Ti7Ni6 intermetallic (R-3m, rhombohedral), -0.75% biaxial strain in the (0001) plane; r2SCAN; lattice constant a 4.800 Å; lattice constant c 26.09 Å; density 6.577 g/cm³; mean distance to the nearest neighbour 2.509 Å; shortest distance from Ni to its first shell of neighbours 2.363 Å; longest distance from Ni to its first shell of neighbours 2.950 Å
LaIn2BiSe4 (P2/m), +2.4% biaxial strain in the (010) plane; SOGGA (remark: doubtful); refractive index at 589 nm 4.279; extinction coefficient at 589 nm 2.310
CoIn (Pm-3m); HSE06 (remark: doubtful); bulk modulus 51 GPa
Pd2SnSb (Amm2); HSE06 (remark: doubtful: it includes the strain energy of another functional's geometry); energy of formation -0.5 eV/atom
In7GaN5Sb3 (R3m, rhombohedral); PET-MAD-S 1.6 (machine-learned potential) (remark: without LO-TO splitting); top optical phonon 664 cm-1
GdY2Ag3In3 (Amm2), +0.5% biaxial strain in the (001) plane; PBEsol; density of states within about 0.2 eV of the Fermi level 0.471 states/eV per atom; spin polarisation near the Fermi level -7.31 %; largest spin moment on one atom 6.813 μB; energy relative to the unstrained cell 0.437 meV/atom; mean in-plane stress, positive in tension 0.670 GPa
AuAlGeSe4 (I-4, tetragonal); HSE06 (remark: doubtful); hole mass (harmonic mean over directions) 1.267 m_e
La2Cu2Mg intermetallic (Immm, orthorhombic); PBEsol; density of states within about 0.2 eV of the Fermi level 0.792 states/eV per atom
Ag5Li3 intermetallic (P4/mmm, tetragonal), at 9 GPa; r2SCAN; volume 15 Å³/atom
ordered Ge0.375Sn0.625 (Fmm2, orthorhombic); GFN1-xTB (tight binding); volume 30 Å³/atom
CaH2S2 (P-3m1, trigonal), on the lattice of SrH2S2; revPBE0; calculated band gap 5.6 eV
YAlB2O6 (R-3, rhombohedral); HSE06; calculated band gap 7.4 eV
iron indium nitride (Fe7InN2) (Fm-3m, cubic), -0.75% biaxial strain in the (001) plane; PBEsol; net moment 1.2 μB/atom
Fe6Co intermetallic (R-3m, rhombohedral), at 4.5 GPa; r2SCAN; volume 11 Å³/atom
BeHg3Se2Te2 (Cmm2, orthorhombic); r2SCAN; energy of formation -0.3 eV/atom
C10Cl8 (P21/c); rVV10; energy of formation -0.1 eV/atom
CsKSF6 (P312, trigonal); PBEsol; energy of formation -2.1 eV/atom
ordered Hf0.5Zr0.5Se5 (Amm2, orthorhombic), -1.2% biaxial strain in the (001) plane; HSE06+D3(BJ); volume 24 Å³/atom
PS3F (Pc, monoclinic), +3.6% biaxial strain in the (100) plane, other dimensions held; r²SCAN+D3(BJ); hole mass (harmonic mean over directions) 1.304 m_e; energy relative to the unstrained cell 3.695 meV/atom; mean in-plane stress, positive in tension 0.824 GPa
strontium rhodium manganese nitride (Sr2RhMnN) (P4/mmm, tetragonal); PBEsol+SOC; net moment 0.8 μB/atom
CGeSi3 (C2/m, monoclinic), at 8 GPa; PBEsol; lattice constant a 11.48 Å; lattice constant b 3.411 Å; lattice constant c 8.819 Å; density 3.693 g/cm³; mean distance to the nearest neighbour 2.010 Å; shortest distance from Ge to its first shell of neighbours 2.034 Å
Na3RuF7 (Cm); HSE06 (remark: doubtful); mean electron mass 8.41 m_e
PdHgIn4 intermetallic (Fd-3m, cubic); BEEF-vdW (remark: doubtful: it includes the strain energy of another functional's geometry); energy of formation -0.1 eV/atom
cobalt platinum germanide (Co6PtGe4) (P3m1, trigonal), -1.5% biaxial strain in the (0001) plane; PBEsol; net moment 0.3 μB/atom